With SCAN, we obtain for CsLaSe2 (P-3m1) (on the lattice of CsYSe2) a calculated Eg^dir of 2.585 eV.
With HSEsol, we obtain for Ag4SSe (P4mm, no. 99) a calculated Eg^dir of 2.605 eV.
With hybrid DFT (HSE06), we obtain for Au2GaAlO4 (Pnnm) a calculated Eg^dir of 1.528 eV.
With TASK, we obtain for ZnSiN2 (R3m) (at 15 GPa) a calculated Eg^dir of 2.201 eV.
With hybrid DFT (HSE06), we obtain for Ag2GeHgSe3Te (Cm, no. 8) (external pressure of 3 GPa) a calculated Eg^dir of 0.526 eV.
Calculations on AlKS2 (I-42d, no. 122) with DSH yield a calculated Eg^dir of 5.896 eV.
Calculations on BiOS (I4/mmm, no. 139) with DFT-PBEsol yield a calculated Eg^dir of 0.834 eV.
Calculations on PbSe3Te2Zn4 (Cm, no. 8) (at the lattice parameters of PbCd4Te2Se3) with evGW@r2SCAN yield a calculated Eg^dir of 2.520 eV.
Calculations on LiGa3As2Te2 (P-4m2) with hybrid DFT (HSE06) yield a calculated Eg^dir of 1.388 eV.
Calculations on AsBa2Cd4P2Sb (I4mm, no. 107) with GLLB-SC yield a calculated Eg^dir of 0.695 eV.
With r2SCAN+D3(BJ)-ATM, we obtain for SO2 (P1) (at 1 GPa) a calculated Eg^dir of 3.202 eV.
Calculations on GeS5Sr4 (I4, no. 79) (external pressure of 4 GPa) with hybrid DFT (HSE06) yield a calculated Eg^dir of 3.311 eV.